Simulation summary

[transition-state theory on r²SCAN+rVV10] bare Ru(0001), reaction [C6H17N2Si]* + TiCl4 → Cl* + [C6H17N2Si]TiCl3* at a full inhibitor layer of bis(dimethylamino)dimethylsilane (bound by SiMe2(NMe2)2 → SiC6H17N2* + ½ H2; 1.9 per nm²), 1.57 nm² cell, gas at 10 Pa (remark: not checked against measurements; from a constrained structure, not a true saddle; the adsorbed precursor is ionized, so this holds only at about one per cell; with estimated vibrations): log10 of the first-order pre-exponential factor for reaction of the adsorbed species in s⁻¹ at 250 °C = 11.7, decadic logarithm of the rate coefficient in s⁻¹ for reaction out of the adsorbed state at 250 °C = 8.5
[transition-state theory on rev-vdW-DF2//r²SCAN+rVV10] a-HfO₂ (6.7 OH/nm²), reaction O-[C6H15Si]* + Hf(NMe2)4 → O-Hf(NMe2)3* + [C6H15Si]NMe2 (Hf(NMe2)4 = tetrakis(dimethylamido)hafnium) at a full inhibitor layer of butyl(dimethylamino)dimethylsilane (bound by SiMe2(nBu)(NMe2) + H* → SiC6H15* + C2H7N; 2.5 per nm²), 1.19 nm² supercell, gas pressure 10 Pa (remark: not checked against measurements; from a constrained structure, not a true saddle; one patch of a glass that a learned potential made; the final products' energy is unknown; with estimated vibrations): log10(net TOF / s⁻¹) at 150 °C, without competing reactions = -54.0, log10(net TOF / s⁻¹) at 250 °C, without competing reactions = -45.2, log10(net TOF / s⁻¹) at 350 °C, without competing reactions = -39.2